Calculated properties

At the r2SCAN+rVV10 level, a surface Ir atom (bonded to 9 Ir, and to Cl of the adsorbate; 1.2 Å below the adsorbate-free surface's top heavy atom) beside intact adsorbed SiMe2Cl2 on Ir(111) with one fcc-bound O atom per four top-layer Ir atoms (2×2 periodicity) (surface coverage 0.98 nm⁻²) (remark: at best metastable, as a reacted form is lower) shows a shortest bond length Ir-Ir of 2.72 Å, a longest bond length Ir-Ir of 2.73 Å and a bond length Ir-Cl (to the adsorbate) of 2.55 Å.
At the LAK ΔSCF on r2SCAN geometries level, an O atom (bonded to 1 Mg at 1.99 Å and 2 Zr at 2.00 to 2.05 Å; bonded to the added Mg; 4.2 Å into the monoclinic ZrO2(010) from the electrode's outer plane) at Mg on Zr's site (3.2 Å into the monoclinic ZrO2(010) from the electrode's outer plane) in a stack of monoclinic ZrO2(010) between TiN(001) electrodes with 5.5 more O per nm² (remark: atoms' shifts narrowly missed their lab check; one small model of the interface; includes a wider rearrangement of the stack; the shift's zero is unsure by a few tenths of an eV) shows a core-level O 1s binding-energy shift (relative to the mean line 3 to 5.5 Å from the metal in the monoclinic ZrO2(010) without the defect) of -0.63 eV.